{"compound": "AuSbSe2", "space_group": "No. 166", "method": "r2SCAN", "theoretical band-gap energy [eV]": 0.4}
{"compound": "defect chalcopyrite ZnGa2S4", "space_group": "I-4", "method": "B1WC", "theoretical band-gap energy [eV]": 3.4}
{"compound": "TaW2S4", "space_group": "C2/m", "system": "on the lattice of VW2S4", "method": "HSE06", "theoretical band-gap energy [eV]": 0.0}
{"compound": "Ba2SH2", "space_group": "P-3m1", "system": "at 6 GPa", "method": "PBEsol", "theoretical band-gap energy [eV]": 1.9}
{"compound": "PdCu2In intermetallic", "space_group": "No. 123", "method": "HSE06", "theoretical band-gap energy [eV]": 0.0}
{"compound": "ZrSnO4", "space_group": "Cmmm", "method": "HSE06", "theoretical band-gap energy [eV]": 3.9}
{"compound": "rubidium copper sulfide (RbCu4S3)", "space_group": "No. 123", "system": "cell parameters taken from KCu4S3", "method": "optB88-vdW", "theoretical band-gap energy [eV]": 0.0}
{"compound": "MnCr2CuN", "space_group": "P4/mmm", "method": "PBEsol+SOC", "remark": "doubtful", "theoretical band-gap energy [eV]": 0.0}
{"compound": "BaSrICl3", "space_group": "No. 160", "method": "HSE06", "theoretical band-gap energy [eV]": 5.8}
{"compound": "gadolinium gallium oxide (Gd3GaO)", "space_group": "No. 221", "system": "-2.4% uniaxial deformation along [001]", "method": "PBEsol", "remark": "not the ground state", "theoretical band-gap energy [eV]": 0.0}
{"compound": "niobium cobalt silicide (NbCoSi)", "space_group": "No. 216", "system": "+3% uniaxial deformation along [111]", "method": "HSE06", "theoretical band-gap energy [eV]": 1.6}
{"compound": "Cd2STe", "space_group": "No. 115", "system": "+1.2% uniaxial deformation along [100]", "method": "B3LYP", "theoretical band-gap energy [eV]": 1.6}